First-principles data

Calculations on S incorporated on the O sublattice (5-fold site) in Ruddlesden–Popper NaPrTiO₄ (12.5% S) with LDA+U+SOC yield a DOS within ~0.4 eV of E_F of 0.005 states/eV per atom, a net spin magnetisation per cell of 3.83 μ_B, a highest spin moment of any atom of 1.854 μ_B and a magnitude of the largest atomic orbital magnetic moment of 2.881 μ_B.

With PBEsol, we obtain for a neutral Ti-site vacancy in Ti₂W (P-3m1, No. 164) (27-atom cell) a DOS within ~0.4 eV of E_F of 1.375 states/eV per atom.

Calculations on Cl incorporated on the Se sublattice (site 1 of 2) in MgScSe₂ (R3m, No. 160) (1 in 14) with LDA yield a DOS within ~0.4 eV of E_F of 0.515 states/eV per atom.

With r2SCAN+D3(BJ), we obtain for ZrTaNbMoS₈ (Pmm2, No. 25) (remark: doubtful: two programs disagree under rVV10) a DOS within ~0.4 eV of E_F of 0.364 states/eV per atom.

Calculations on a neutral Ge vacancy (site 5 of 6) in SnGe6 (R-3m) (42-atom cell) with HSE06 yield a DOS within ~0.4 eV of E_F of 0.134 states/eV per atom.

Calculations on TaVPd₆ (P4/mmm, No. 123) with r2SCAN yield a DOS within ~0.4 eV of E_F of 0.702 states/eV per atom and a highest spin moment of any atom of 2.150 μ_B.

Calculations on TaSnS₃Se (P3m1, No. 156) with r2SCAN+D3(BJ) yield a DOS within ~0.4 eV of E_F of 0.284 states/eV per atom.

Calculations on neutral H in an interstitial position in SrY₃Zn₄ (P4/mmm, No. 123) (32-atom cell) with HSE12s yield a DOS within ~0.4 eV of E_F of 0.600 states/eV per atom.